Computed values

Within DFT (r2SCAN), a Zn atom (bonded to 4 O at 1.92 to 2.08 Å) in amorphous InGaZnO4 (non-defective cell, melt-quench realization 7) (remark: such values missed their lab check; a learned potential made the glass) is found to have a ⁶⁷Zn quadrupolar coupling constant C_Q of 17.6 MHz and an EFG asymmetry parameter η of 0.19.